Computed values

When the etch step (*N)2(*NH)SiF + HF(g) + H2O(g) → (*N)(*NH)SiF2 + *NH + H2O(g) (HF breaking the Si-N back bond (to *N), with H2O as the proton's relay) on β-Si3N4(0001) with 6.0 F and 6.0 NH per nm² (1.50 nm² cell) is calculated with RPBE//r2SCAN+rVV10 (remark: not checked against measurements; a better way to the gas may need less), the desorption energy E_des of the volatile product is 0.05 eV.
We ran r2SCAN+rVV10 on the etch step (*O)SiF3 + H2O(g) → *OH + SiF3(OH)(g) (H2O breaking the last Si-O back bond; once the site has reacted with 2 HF) on α-cristobalite SiO2(101) with 4.9 NH2 per nm² (1.63 nm² cell) (remark: not checked against measurements; a better way to the gas may need less; the surface is metastable, as it has a lower form) and found that its desorption energy E_des of the volatile product is 0.84 eV.
We ran HSE06-D3(BJ)//r2SCAN+rVV10 on the etch step (*Si)SiF3 + Br(g) → *Si• + SiBrF3(g) (Br• breaking the last Si-Si back bond; once the site has reacted with 2 F2) on mono-F-terminated Si(111), one F per top-layer Si (1.15 nm² cell) (remark: not checked against measurements; an adsorbed atom starts beneath the surface) and found that its desorption energy of the volatile product is 0.40 eV.